Computed values

Within r2SCAN meta-GGA, the (100) surface of UCuPO (P4/nmm) (7.4 Å film) (remark: doubtful: it includes the strain energy of another functional's geometry) is found to have a surface energy γ of 1.2 J/m².
A (100)-oriented surface of orthorhombic CaMg₂Ir (Cmcm) (10.6 Å film) was studied in HSE06 hybrid DFT (remark: doubtful: it includes the strain energy of another functional's geometry), where its surface energy γ equals 1.0 J/m².
A (100)-oriented surface of tetragonal PtNi₃Al₄ (I4/mmm) (10.3 Å film) was studied in r2SCAN meta-GGA, where its surface energy γ equals 1.6 J/m².
Within vdW-DF2, a (100)-oriented surface of tetragonal SrNbNO₂ (I4cm) (11.1 Å film) (remark: doubtful: it includes the strain energy of another functional's geometry) is found to have a surface energy γ of 1.2 J/m².
A (110)-oriented surface of cubic ZrCuGa (F4̄3m) (10.5 Å film) was studied in DFT-LDA (remark: doubtful: it includes the strain energy of another functional's geometry), where its surface energy γ equals 2.2 J/m².
Within DFT-LDA, a (001)-oriented surface of orthorhombic Sr₃In₂P₄ (Pnnm) (8.6 Å film) (remark: doubtful: it includes the strain energy of another functional's geometry) is found to have a surface energy γ of 0.9 J/m².
A (110)-oriented surface of cubic ZrPtZnIn (F4̄3m) (9.3 Å film) was studied in r2SCAN meta-GGA, where its surface energy γ equals 1.1 J/m².
Within SevenNet-0 (machine-learned potential), a (100)-oriented surface of monoclinic Sc₂Cr₂CSi₂ (C2/m) (12.7 Å film) is found to have a surface energy γ of 2.3 J/m².
A (110)-oriented surface of monoclinic VNbO₄ (C2/m) (7.3 Å film) was studied in SevenNet-l3i5 (machine-learned potential), where its surface energy γ equals 0.6 J/m².
A (110)-oriented surface of tetragonal Sc₅Bi₄Se (I4/mmm) (11.7 Å film) was studied in optPBE-vdW (remark: doubtful: it includes the strain energy of another functional's geometry), where its surface energy γ equals 0.5 J/m².
Within DFT (PBEsol), a (101̄0)-oriented surface of rhombohedral YSc₃Ni₄ (R3̄m) (5.1 Å film) is found to have a surface energy γ of 1.5 J/m².
Within DFT-LDA, the (100) surface of Na2AgAsS4 (I-4) (3.5 Å film) (remark: doubtful: it includes the strain energy of another functional's geometry) is found to have a surface energy γ of 0.4 J/m².
A (100)-oriented surface of tetragonal BaAl₂S₄ (I422) (15.3 Å film) was studied in BEEF-vdW (remark: doubtful: it includes the strain energy of another functional's geometry), where its surface energy γ equals 0.3 J/m².
A (100)-oriented surface of tetragonal Fr₂NbSeBr₅ (I4mm) (7.6 Å film) was studied in r2SCAN meta-GGA, where its surface energy γ equals 0.1 J/m².
Within SG4, the (010) surface of Cd2ZnS2Te (Imm2) (8.4 Å film) (remark: doubtful: it includes the strain energy of another functional's geometry) is found to have a surface energy γ of 0.3 J/m².
Within PET-OMAD-S (machine-learned potential), a (100)-oriented surface of orthorhombic Ta₃WMo₂ (Cmmm) (9.2 Å film) is found to have a surface energy γ of 2.8 J/m².